{"formula": "Na3TmSi2O7", "sg": "#173", "xc": "DFT-r2SCAN", "electron density of states mass [m_e]": 0.52, "effective density of conduction states at 300 K [per cm³]": 9.3e+18, "distance to the next conduction band [eV]": 0.64, "hole mass [m_e]": 21, "hole density of states mass [m_e]": 20, "effective density of valence states at 300 K [per cm³]": 2.3e+21}